Computed values

Ge7C in P3m1 was studied in MACE-MPA-0 (machine-learned potential), where its single-crystal elastic constant C44 equals 33.16 GPa.
ordered PtRuGe0.5Si1.5 in Pm ((001) plane strained biaxially by +3%) was studied in revPBE (remark: doubtful), where its electronic density of states near the Fermi level (within about 0.2 eV) equals 0.193 states/eV per atom.